formula; space group; case; method; remark; A_iso(¹¹⁵In) [MHz]; anisotropic ¹¹⁵In hyperfine interaction constant b (A∥ = a + 2b) [MHz]
zinc-blende InP; F-43m; vacancy of P next to interstitial H, charge +1, spin 1/2, about Cs symmetry, nucleus: In with 4 P at 2.55 to 2.56 Å, 4.23 Å from the atom with the most spin, mean of 2 alike; HSE06; "this charge is never the stable one; the isotropic part lacks core polarization"; 136; 7.84
cubic In2O3; -; In-site Ga complexed with O-site N, charge 0, spin 1/2, on the In site with 6 O at a mean 2.19 Å, about C1 symmetry, nucleus: In with 5 O at 2.10 to 2.22 Å and 1 N at 2.49 Å, 2.49 Å from the atom with the most spin; DD-PBE0 on HSE06 geometries; the isotropic part lacks core polarization; -197; 13.4